DFT results

α-Al2O3 (R-3c), C on Al's site next to La on Al's site, charge +2, spin 1/2, about C1 symmetry, nucleus: O with 2 Al at 1.83 to 1.85 Å, 1 O at 2.08 Å and 1 La at 2.14 Å, with the most spin by r²SCAN on HSE06 geometries (remark: in a test radical the isotropic part was over 25% off the all-electron value) => isotropic part of the ¹⁷O hyperfine tensor -110 MHz, axial component of the ¹⁷O hyperfine tensor, (A∥ − A_iso)/2 -79.1 MHz
monoclinic HfO2 (P21/c), Os on Hf's site, charge +1, spin 3/2, about C1 symmetry, nucleus: O with 1 Os at 1.89 Å and 2 Hf at 2.11 to 2.20 Å, 1.89 Å from the atom with the most spin by HSE06 hybrid DFT => isotropic part of the ¹⁷O hyperfine tensor -5.30 MHz, axial component of the ¹⁷O hyperfine tensor, (A∥ − A_iso)/2 5.63 MHz, nuclear quadrupole coupling constant of ¹⁷O -4.46 MHz, quadrupole asymmetry parameter 0.29, atomic spin population (Voronoi partitioning) 0.190 electrons, s-orbital spin population in the atom's PAW sphere 0.003 electrons
β-gallia (C2/m, #12), Ir substituting for Ga (Ir_Ga), charge +1, spin 1/2, on the Ga site with 6 O at a mean 2.00 Å, about Cs symmetry, nucleus: O with 2 Ga at 1.88 Å and 1 Ir at 1.95 Å, 1.95 Å from the atom with the most spin by PBEsol on HSE06 geometries => isotropic part of the ¹⁷O hyperfine tensor -9.74 MHz, axial component of the ¹⁷O hyperfine tensor, (A∥ − A_iso)/2 -24.3 MHz, nuclear quadrupole coupling constant of ¹⁷O 4.79 MHz, atomic spin population (Voronoi partitioning) 0.153 electrons
HfZrO4 (Pc), Fe on Hf's site, polar orthorhombic phase, Hf and Zr in alternate (001) planes, charge +1, spin 5/2, about C1 symmetry, nucleus: O with 1 Fe at 2.16 Å, 1 Hf at 2.29 Å and 1 Zr at 2.33 Å, 2.16 Å from the atom with the most spin by PBEsol on HSE06 geometries (remark: a lower, rearranged state exists; not a gapped ground state in this method) => isotropic part of the ¹⁷O hyperfine tensor -15.0 MHz, axial component of the ¹⁷O hyperfine tensor, (A∥ − A_iso)/2 -17.3 MHz, nuclear quadrupole coupling constant of ¹⁷O -9.17 MHz, atomic spin population (Voronoi partitioning) 0.761 electrons